Computed values

Formula  Case  Functional  Remark  Thermochemical threshold energy at 0 K [eV]
gas-phase dissociative ionization e⁻ + AsH(NMe2) → As(NMe2) + H⁺ + 2 e⁻  -  r²SCAN-D4//ωB97X-D3(BJ)  not checked against measurements; a ground state's spin is unsure  16.51
NH2⁻ formation from SiH3(NH2) by gas-phase DEA with loss of neutral SiH3  -  PBE0-D3(BJ)//ωB97X-D3(BJ)  not checked against measurements  3.63
gas-phase dissociative ionization e⁻ + HfF3(NMe2) → HfF3⁺ + NMe2 + 2 e⁻  -  r²SCAN-D4//ωB97X-D3(BJ)  not checked against measurements  11.95
the gas-phase dissociative ionization e⁻ + ScH(vinyl)2 → Sc(vinyl)2 + H⁺ + 2 e⁻  -  ωB97M-V//ωB97X-D3(BJ)  not checked against measurements  16.66
dissociative electron capture by gaseous InCl3(OH2) to give InCl2(OH2) + Cl⁻  -  ωB97M-V//ωB97X-D3(BJ)  not checked against measurements  0.28
gas-phase dissociative electron attachment e⁻ + Si(OH)(OtBu)3 → Si(OtBu)3 + OH⁻  -  r²SCAN-D4//ωB97X-D3(BJ)  not checked against measurements  4.02
gas-phase dissociative electron attachment e⁻ + c-C4H2F4 → C4H2F3⁻ (SMILES F[C]1C=CC1(F)F) + F  parent molecule: 3,3,4,4-tetrafluorocyclobutene  r²SCAN-D4//ωB97X-D3(BJ)  not checked against measurements  3.67
gas-phase dissociative ionization e⁻ + AlCl3(SMe2) → AlCl3 + Me2S⁺ + 2 e⁻  -  ωB97M-V//ωB97X-D3(BJ)  not checked against measurements  9.82
electron-impact fragmentation of MoO(OH) gas into the positive ion MoO⁺ and the negative ion OH⁻  -  r²SCAN-D4//ωB97X-D3(BJ)  not checked against measurements; a ground state's spin is unsure  10.94
gas-phase electron–SnFBr3 collision process yielding the SnFBr2⁺ fragment ion, a neutral Br atom and 2 free electrons  -  r²SCAN-D4//ωB97X-D3(BJ)  not checked against measurements  11.71
gas-phase dissociative electron attachment e⁻ + CH2tBu → CH3C(CH)(CH3)2⁻ + H  parent molecule: neopentyl radical  B2GP-PLYP-D3(BJ)//ωB97X-D3(BJ)  not checked against measurements  3.97
gas-phase dissociative electron attachment e⁻ + GaCl(OMe) → Ga(OMe) + Cl⁻  -  r²SCAN-D4//ωB97X-D3(BJ)  not checked against measurements  -1.22
gas-phase dissociative ionization e⁻ + AlMe2(tBu) → AlMe(tBu) + CH3⁺ + 2 e⁻  -  ωB97M-V//ωB97X-D3(BJ)  not checked against measurements  13.34
dissociative ionization of gaseous Ge(NH2)3 to Ge(NH2)2⁺ + NH2 + 2e⁻ by electron impact  -  PBE0-D3(BJ)//ωB97X-D3(BJ)  not checked against measurements  10.04
gas-phase electron–CHF2CHF collision process yielding the CHF2CF⁺ fragment ion, a neutral H atom and 2 free electrons  parent molecule: 1,2,2-trifluoroethyl radical  PBE0-D3(BJ)//ωB97X-D3(BJ)  not checked against measurements  14.05
electron-impact fragmentation of FSO3H gas into the anion OSFO2⁻ and the atomic cation H⁺  parent molecule: fluorosulfonic acid  CCSD(T)//ωB97X-D3(BJ)  not checked against measurements  13.05
the gas-phase dissociative electron attachment e⁻ + ReO2(OMe) → ReO2 + OCH3⁻  -  ωB97M-V//ωB97X-D3(BJ)  not checked against measurements  3.35
the gas-phase dissociative ionization e⁻ + MoO2Cl → MoO2⁺ + Cl + 2 e⁻  -  CCSD(T)//ωB97X-D3(BJ)  not checked against measurements; some of this molecule's thresholds have a large triples correction  13.06
Br atom elimination from SnFBr2 upon gas-phase electron capture to leave the SnFBr⁻ anion  -  B2GP-PLYP-D3(BJ)//ωB97X-D3(BJ)  not checked against measurements  -0.16
Cl atom elimination from SiFCl3 upon gas-phase electron capture to leave the SiFCl2⁻ anion  -  PBE0-D3(BJ)//ωB97X-D3(BJ)  not checked against measurements  2.01
dissociative electron capture by gaseous InH3(CO) to give InH2(CO) + H⁻  -  B2GP-PLYP-D3(BJ)//ωB97X-D3(BJ)  not checked against measurements  2.49
gas-phase dissociative electron attachment e⁻ + ZrCpCl → ZrCp + Cl⁻  -  PBE0-D3(BJ)//ωB97X-D3(BJ)  not checked against measurements; a ground state's spin is unsure  1.95
F atom elimination from TiF(OH) upon gas-phase electron capture to leave the Ti(OH)⁻ anion  -  r²SCAN-D4//ωB97X-D3(BJ)  not checked against measurements  6.02
gas-phase ion-pair formation e⁻ + Sb(vinyl)Cl2 → Sb(vinyl)Cl⁺ + Cl⁻ + e⁻  -  r²SCAN-D4//ωB97X-D3(BJ)  not checked against measurements  7.59